Simulation summary

Formula & Case & Method & Wiberg bond order (WBO) of the indium–arsenic bond to the leaving group & IAO net charge q(In) of the central atom [e] & Leaving As atom charge (IAO) [e] \\
\hline
the first transition state in the aqueous cleavage of the In-As bond of In(OH)2(H2O)-AsH2 (a cluster model of InAs) by OH⁻ & 4 further explicit waters, etchant at 1 mol/L, hydrolysis; at this point: In-As breaks & ωB97M-V/SMD//B3LYP-D4 & 0.12 & 1.53 & -0.63 \\